Simulation summary

compound; theory; magnetic moment per atom [μB/atom]
AlTi2C MAX phase; HSEsol; 0.00